Computed values

When a freestanding Hf0.5Zr0.5O2 membrane with (100) faces and 6 cation layers, derived from the polar oIII polymorph (Pca2_1) (polar axis c, Hf and Zr in alternate planes, 1×2 cell, bare, doped with 2 Sc for Hf and 1 O vacancy per 51 Å² cell, dopants in the second cation layer at the face with the lower vacuum level before doping) is calculated with r2SCAN on r2SCAN+rVV10 geometries (remark: not checked against measurements; the doped film is only metastable), the solution energy of scandium for host + bixbyite Sc2O3 → Sc-doped host + monoclinic HfO2 is 0.500 eV per Sc and the change with doping in E_vac(high) − E_vac(low), with high and low denoting the faces as ranked before doping is 0.21 eV.

We ran r2SCAN on HSE06 geometries on Cl on O's site next to Ga on Al's site in α-Al2O3 in R-3c (charge +2, spin 1/2, about C1 symmetry, nucleus: Al with 6 O at 1.81 to 2.02 Å, 1.86 Å from the atom with the most spin) (remark: the isotropic part lacks core polarization) and found that its a_iso(²⁷Al) is -22.4 MHz and its b(²⁷Al) = (A_∥ − A_iso)/2 is 0.55 MHz.

When the aqueous conversion of [Fe(C4H5O6)(H2O)4]⁺ (octahedral, quintet, ligand bound by 1 alcohol OH and 1 carboxyl O, protonated at alcohol O, carboxyl O and coordinated alcohol O) to [Fe(C4H5O6)(H2O)5]⁺ (octahedral, quintet, ligand bound by 1 carboxyl O, protonated at alcohol O ×2 and carboxyl O) (balanced by liquid water; ligand, in any protonation state: L-tartrate) is calculated with ωB97M-V/SMD//B3LYP-D4 with no outer waters (remark: not checked against measurements), the standard Gibbs energy change at 25 °C is 5.2 kJ/mol.

We ran RPBE on diffusion of the interstitial H along the (103)[010] symmetric tilt grain boundary in C11b MoSi2 (remark: not checked against measurements) and found that its E_seg relative to the same defect in bulk MoSi2 (negative = bound) is 0.04 eV.

When AlH(CH3)* on Al-terminated θ-CuAl2(001) with 6.8 I* per nm² already present (1.46 nm² cell) is calculated with rev-vdW-DF2 (remark: the surface itself rearranges), the q_ads (Bader) is 0.62 e, the Δφ on adsorption is -0.22 eV and the upper end of the adsorbate's harmonic vibrational spectrum is 3027 cm⁻¹.

When Ge at the coincidence interface of Ru(0001) with O-terminated α-quartz SiO2(0001) (one solute atom per 0.82 nm², matched at 13:4 surface cells, rotated by 13.9°, SiO2 strained by -0.9% and -0.9%) is calculated with r²SCAN (remark: this method missed its lab check; an idealized interface, with no sites tried inside the SiO2; the fracture surfaces are metastable; the bare oxygen-rich face may have a lower form), the Rice-Wang change in work of separation per solute atom, solute on the Ru fracture surface (negative if embrittling) is -0.57 eV and the solute-induced change in work of separation, with the solute on the Ru side after fracture is -0.11 J m-2.

We ran PBEsol on HSE06 geometries on the Sb–vacancy pair (E center) (Sb_Ge–V_Ge) in diamond-cubic Ge in Fd-3m (at the measured lattice, charge 0, spin 1/2, about Cs symmetry, nucleus: Ge with 3 Ge at 2.47 to 2.57 Å, 3.64 Å from the atom with the most spin, mean of 2 alike) (remark: another electronic state than HSE06's; the isotropic part lacks core polarization) and found that its isotropic ⁷³Ge hyperfine constant is -11.7 MHz and its uniaxial part (A∥ − A_iso)/2 of the Ge-73 hyperfine tensor is -1.32 MHz.

We ran harmonic transition-state theory on r2SCAN+rVV10//rev-vdW-DF2 on the reaction Mo(N(CH3)2)4* + O* → Mo(CH3NCH2)(N(CH3)2)3* + OH* on Mo(321) precovered with 10.8 O per nm² (1.67 nm² cell) (remark: the same calculation in rev-vdW-DF2 missed its lab check on clean surfaces' barriers; the layer rearranges into a higher form than its reference, and a lower one may exist; may be too fast, as any rise to the separated fragments isn't counted) and found that its log₁₀(k_1/s⁻¹), forward step, per site with θ = 1 for each adsorbed reactant, T = 200 °C is 0.9, its log₁₀(k_1/s⁻¹), forward step, per site with θ = 1 for each adsorbed reactant, T = 300 °C is 3.0 and its log₁₀(k_1/s⁻¹), forward step, per site with θ = 1 for each adsorbed reactant, T = 400 °C is 4.5.

When a freestanding ZrO2 membrane with (101) faces and 8 cation layers, derived from the polar oIII polymorph (Pca2_1) (polar axis c, with 3 × (O replaced by NH) on each face per 37 Å² cell) is calculated with r2SCAN+rVV10 (remark: not checked against measurements; it may have no barrier to the lower form; only metastable), the average bond length d_avg in cation layer 1 counted from the face on the positive side of the polarization is 2.093 Å, the average bond length d_avg in cation layer 2 counted from the face on the positive side of the polarization is 2.139 Å, the average bond length d_avg in cation layer 3 counted from the face on the positive side of the polarization is 2.145 Å, the average bond length d_avg in cation layer 4 counted from the face on the positive side of the polarization is 2.125 Å, the average bond length d_avg in cation layer 5 counted from the face on the positive side of the polarization is 2.118 Å and the average bond length d_avg in cation layer 6 counted from the face on the positive side of the polarization is 2.152 Å.

We ran harmonic transition-state theory on r2SCAN+rVV10//rev-vdW-DF2 on the elementary step Ir(C2H4)2* + * → Ir(C2H4)* + C2H4* on Ir(100) (remark: the same calculation in rev-vdW-DF2 missed its lab check on barriers) and found that its log₁₀(k_−1/s⁻¹), reverse step, per site with θ = 1 for each reacting adsorbate, T = 300 °C is 9.0.

We ran rev-vdW-DF2 on Mg_5 on hydroxylated m-HfO2(-111) (2.3 terminal and 2.3 bridging OH groups per nm²) (lowest form found, unreacted with the surface) (remark: the same calculation in r2SCAN+rVV10 missed its lab check; may include a change of the surface itself) and found that its energy required to detach a single atom from the cluster onto the bare surface as an isolated adatom is 0.12 eV.

When a free-standing La2O3 (0001) thin film of 4 cation layers (hexagonal, P-3m1) (indexed on a 3.9 × 3.9 × 6.1 Å cell, 2×2 cell, with 3 × (O replaced by 2 F) on each face per 53 Å² cell) is calculated with r2SCAN+rVV10 (remark: not checked against measurements; the film left that phase as it relaxed, and what it became depends on the search; the phase may yet survive in DFT), the excess energy normalised to surface area, averaged over both sides, taking the crystal and free HF and H2O at 0 K as zero is -1.775 J m-2, the energy relative to the bulk hexagonal (P-3m1) phase and free HF and H2O at 0 K is -740.1 meV per cation, the substitution energy per O replaced with 2 F, relative to the clean slab, with HF as reactant and H2O as by-product (negative if exothermic) is -3.055 eV and the vacuum-level difference ΔE_vac between the two sides (absolute value) is 0.00 eV.

When a Zn atom (bonded to 4 O; 3.73 Å from the defect) at interstitial H (charge +1; as a hydroxyl; nearest metals Ga at 2.4 Å, Ga at 2.5 Å, Ga at 2.5 Å, Zn at 2.6 Å and In at 3.1 Å) in amorphous In-Ga-Zn oxide (In:Ga:Zn = 1:3:2) is calculated with LAK on r2SCAN geometries (remark: such values missed their lab check; a learned potential made the glass), the ⁶⁷Zn quadrupole coupling C_Q (eQV_zz/h) is -22.1 MHz.

When the reaction AlH(CH3)2* → AlH(CH3)* + CH3* on Al-terminated RuAl(100) precovered with 3.1 (Cp) per nm² (1.61 nm² cell) is calculated with harmonic transition-state theory on RPBE//rev-vdW-DF2 (remark: an adsorbed state may be short-lived; no saddle, and the path may rise further), the log10 of the forward rate coefficient in s⁻¹ at 200 °C is 0.8, the log10 of the forward rate coefficient in s⁻¹ at 300 °C is 2.6 and the log10 of the forward rate coefficient in s⁻¹ at 400 °C is 3.9.

We ran DD-RSH-CAM on Mo replacing Zn (Mo_Zn) in MgZn7Se8 in F-43m (an ordered alloy, on the 4b site with 4 Se neighbours at a mean 2.47 Å) and found that its nearest-neighbour distance d_NN of Mo (neighbour: Se), charge -1 is 2.62 Å and its off-centre displacement of the Mo atom at charge -1 is 0.11 Å.

We ran B3LYP-D4/C-PCM with no outer waters on aqueous [Pb(H2PO4)2(H2O)3] (roughly square pyramidal, singlet, ligand bound by 2 phosphoryl O, protonated at phosphoryl O ×4; ligand, in any protonation state: phosphate) and found that its harmonic wavenumber of the highest-frequency mode is 3829 cm⁻¹.